DFT results

| Crystal | experiment | Method | Theoretical smallest direct gap [eV] | Theoretical energy gap including spin-orbit interaction [eV] | Density [g/cm^3] | Energy relative to competing phases [meV per atom] |
|---|---|---|---|---|---|---|
| gamma-Ca₂GeO₄ | density 3.53 g/cm³ (γ, olivine type) | HSE06 hybrid DFT | 5.57 | 5.46 | 3.54 | -44 |